{"formula": "amorphous In-Ga oxide (In:Ga = 2:1)", "case": "In atom (bonded to 6 O; 3.41 Å from the defect) at an O vacancy holding two H (charge 0; as two H on metals; the missing O was bonded to 2 In and 1 Ga; nearest metals Ga at 1.9 Å, In at 2.0 Å, In at 2.1 Å, In at 3.4 Å and In at 3.8 Å)", "xc": "HSE06 on r2SCAN geometries", "remark": "such values missed their lab check, which had only other elements; a learned potential made the glass; the structure isn't a minimum in HSE06; includes a lasting rearrangement of the glass", "quadrupole coupling C_Q of ¹¹⁵In [MHz]": 338}
{"formula": "amorphous ternary oxide containing indium and zinc in a mole ratio of 2 to 1", "case": "In atom (bonded to 5 O and 1 H; to 6 O without the defect; 1.98 Å from the defect) at interstitial H (charge -1; as H on metal; nearest metals Zn at 2.0 Å, In at 2.0 Å, Zn at 2.0 Å, Zn at 2.3 Å and Zn at 3.1 Å)", "xc": "HSE06 on r2SCAN geometries", "remark": "such values missed their lab check, which had only other elements; a learned potential made the glass; it may ionize in a larger cell; usually not the lowest form at this charge", "quadrupole coupling C_Q of ¹¹⁵In [MHz]": -159}
{"formula": "amorphous In-Ga-Zn oxide (In:Ga:Zn = 10:1:1)", "case": "In atom (bonded to 6 O; 3.30 Å from the defect) at interstitial H (charge +1; as a hydroxyl; nearest metals In at 2.7 Å, In at 2.7 Å, In at 2.9 Å, Zn at 3.1 Å and In at 3.1 Å)", "xc": "r2SCAN meta-GGA", "remark": "such values missed their lab check, which had only other elements; a learned potential made the glass", "quadrupole coupling C_Q of ¹¹⁵In [MHz]": -169, "field-gradient asymmetry η": 0.85}
{"formula": "amorphous ternary oxide containing indium and zinc in a mole ratio of 5 to 1", "case": "In atom (neighbours O at 2.10, 2.11, 2.20 and 2.21 Å; H at 1.83 Å; nearest metal Zn at 3.18 Å; 1.83 Å from the defect) at two interstitial H from a split H2 (charge 0; as one H on metal and a hydroxyl; the metals nearest to either H are In at 1.8 Å, Zn at 2.3 Å, Zn at 2.4 Å, In at 2.8 Å and In at 2.8 Å)", "xc": "r2SCAN meta-GGA", "remark": "such values missed their lab check, which had only other elements; a learned potential made the glass", "quadrupole coupling C_Q of ¹¹⁵In [MHz]": -268, "field-gradient asymmetry η": 0.19}